Computed values

- YZn₃Sb₃ (P6₃/mmc): SevenNet-0 (machine-learned potential) shear modulus (Hill average) 12.97 GPa, Young's modulus (Hill average) 35.64 GPa, elastic constant C11 73.53 GPa, elastic constant C12 48.41 GPa, elastic constant C13 35.02 GPa, elastic constant C33 53.43 GPa
- Sn3PtS6Se2 (P3m1): PET-OMat-S+D3(BJ) (machine-learned potential) shear modulus (Hill average) 22.57 GPa, Young's modulus (Hill average) 56.87 GPa, elastic constant C11 127.7 GPa, elastic constant C12 39.74 GPa, elastic constant C13 17.36 GPa, elastic constant C33 33.52 GPa
- SrHg₂Mg₂ (I4/mmm): MACE-MPA-0 (machine-learned potential) shear modulus (Hill average) 8.10 GPa, Young's modulus (Hill average) 22.40 GPa, elastic constant C11 33.89 GPa, elastic constant C12 32.87 GPa, elastic constant C13 26.37 GPa, elastic constant C33 49.38 GPa
- Ti₂PdCoZn₂In₂ (P4̄m2): PET-OMat-S (machine-learned potential) shear modulus (Hill average) 28.11 GPa, Young's modulus (Hill average) 78.21 GPa, elastic constant C11 180.5 GPa, elastic constant C12 68.39 GPa, elastic constant C13 112.6 GPa, elastic constant C33 130.5 GPa